the third transition state in the aqueous cleavage of the Si-Ge bond of Si(GeH3)(OH)2-GeH3 (a cluster model of SiGe) by F⁻, no further explicit waters, etchant at 1 mol/L, associative path; at this point: H transfer | ωB97M-V/SMD//B3LYP-D4 | IAO-derived charge of the silicon center: 1.59 e | IAO partial charge of the leaving germanium atom: -0.10 e
pristine amorphous HfO2 surface, ligand transfer O* + SOCl2 → O-SOCl* + Cl*, which hands Cl to a top Hf atom (originally bonded to 5 O), 1.19 nm² cell | RPBE//r²SCAN+rVV10 (remark: not checked against measurements; one patch of a glass that a learned potential made; other bonds change too) | product energy with respect to the separated reactants: -2.02 eV
clean ZrN(100) surface, ordered monolayer of the thiol C8H18S (R-SH → RS* + ½ H2, R = octyl), 3.18 molecules per nm², 1 per cell | optB88-vdW on rev-vdW-DF2 geometries (remark: not checked against measurements; noisy by about 0.05 eV) | φ (uncoated substrate): 2.70 eV
amorphous gallium zinc oxide with an atomic Ga:Zn ratio of 2:1, Ga atom (bonded to 5 O at 1.87 to 2.14 Å), defect-free, quenched sample 5 | LAK on r²SCAN geometries (remark: such values missed their lab check; a learned potential made the glass) | ⁷¹Ga quadrupolar coupling constant C_Q: 13.1 MHz
tetragonal zirconium orthosilicate (#141), N atom occupying an O lattice site paired with an Y atom occupying a Zr lattice site (NO–YZr), charge 0, spin 1, about Cs symmetry, nucleus: O with 1 Si at 1.58 Å, 1 Zr at 2.16 Å and 1 Y at 2.38 Å, 2.61 Å from the atom with the most spin | r²SCAN on HSE06 geometries (remark: in a test radical the isotropic part was over 25% off the all-electron value) | Fermi contact hyperfine coupling a_iso of ¹⁷O: -3.86 MHz | axial component of the ¹⁷O hyperfine tensor, (A∥ − A_iso)/2: -3.28 MHz
wurtzite AlN co-doped with Sr (4.17% of cation sites) and Zr (4.17% of cation sites), stress-free, one quasi-random Al44Sr2Zr2N48 cell, lowest unconstrained path found for polarization reversal in 48 formula units | HSE06 on r²SCAN+rVV10 geometries (remark: not checked against measurements) | energy barrier for polarization reversal: 74.3 meV per formula unit
4H-carborundum, La atom occupying a C lattice site (LaC), 4H polytype, hexagonal (h) C site, charge +2, 1 unpaired electron, La relaxed off the site, no free-carrier scattering, averaged over directions | r²SCAN + T-matrix and Boltzmann transport (remark: this method missed its lab check on dopants that give free carriers; the defect's scattering is probably a little low; leaves out scattering by the defect's spin or reorientation; rough, as it's largely extrapolated to long waves) | κ_lat(300 K) at a defect concentration of 1×10²¹ cm⁻³: 35.4 W/mK
gaseous ZrCl3, name: zirconium trichloride | G0W0@ωB97X-D3(BJ)//ωB97X-D3(BJ) (remark: not checked against measurements) | ionisation energy of occupied level 7, counted from the highest, degenerate levels grouped: 38.1 eV | ionisation energy of occupied level 8, counted from the highest, degenerate levels grouped: 38.7 eV